Crystal	Method	Remark	log k upper limit (base 10, k in s⁻¹) at 300 °C and 100 Pa N₂
gas-phase reaction CH2CCHNH2 → CHCCHNH2 + H	a collision-limit estimate on ωB97M(2)//PBE0-D3(BJ) with Lindemann falloff	not checked against measurements	-15.1
the gas-phase reaction NbCp(CO)4 → NbCp(CO)3 + CO	a collision-limit estimate on ωB97M(2)//PBE0-D3(BJ) with Lindemann falloff	not checked against measurements; a ground state's spin is unsure; the products need a change of spin	1.6
the gas-phase reaction CH3CH2N(CH3)CH3 → CH3CH2NCH3 + CH3	a collision-limit estimate on r2SCAN-D4//PBE0-D3(BJ) with Lindemann falloff	not checked against measurements	-6.7
gas-phase reaction CoH(PF3)4 → CoH(PF3)3 + PF3	a collision-limit estimate on PBE0-D3(BJ) with Lindemann falloff	not checked against measurements	2.3
the gas-phase reaction CH2CCHCHCHCCH → CHCCHCHCHCCH + H	a collision-limit estimate on ωB97M-V//PBE0-D3(BJ) with Lindemann falloff	not checked against measurements	-14.6